compound & space group & system & functional & remark & result \\
\hline
clean (110) facet of W & - & reaction Hf(NEtMe)4 → C12H31HfN4* + H* (by C-H scission; Hf(NEtMe)4 = tetrakis(ethylmethylamido)hafnium) at a full inhibitor layer of 3-hexyne (bound by hexyne → C6H9* + ½ H2; 3.4 per nm²), less one molecule per cell,, 1.48 nm² of surface per supercell & rev-vdW-DF2//r²SCAN+rVV10 & not checked against measurements & E$_{TS}$ relative to the separated reactants -0.03 eV; activation energy from the adsorbed state 0.82 eV; shift of the transition-state energy by the inhibitor, inhibited less uninhibited surface, each at its best site 2.80 eV; reaction energy to the adsorbed products, relative to the separated reactants -1.23 eV \\
aluminum antimonide & F$\bar{4}$3m & intrinsic-type stacking fault on the (111) plane, stretched by 3% perpendicular to the plane, with the work term for that constant stress included & DFT (r2SCAN) & - & expansion normal to the fault plane 0.022 Å; potential energy offset for electrons across the fault, cation-face side minus anion-face side 0.004 eV \\